Ge(111), with one H on each top Ge atom, Hf atom (in C6H18HfN3; bonded to 3 N, and to Ge of the surface) of the adsorbed product of the step Ge-H* + Hf(NMe2)4 → Ge-Hf(NMe2)3* + HNMe2, coverage 0.80 per nm²; r2SCAN ΔSCF on r2SCAN+rVV10 geometries (remark: its lab check passed, but had no case like this; its calibration, in a metal, may not carry over; the product may have lower forms; less sure, as electrons probably drifted into a level that the hole pulls down; less sure for a transition metal in a compound); core-level Hf 4f7/2 binding energy (from the vacuum level of the adsorbate-free surface, calibrated to one measured line) 20.22 eV
amorphous mixed oxide of indium, gallium and zinc in the atomic proportions 3:1:1, O atom (bonded to 2 In and 2 Zn; 3.75 Å from the defect) at an O vacancy (charge +2; the missing O was bonded to 2 In, 1 Ga and 1 Zn; nearest metals Zn at 2.3 Å, In at 2.5 Å, In at 2.7 Å, Ga at 2.9 Å and In at 3.1 Å); HSE06 on r2SCAN geometries (remark: such values missed their lab check; a learned potential made the glass); quadrupole coupling C_Q of ¹⁷O 3.07 MHz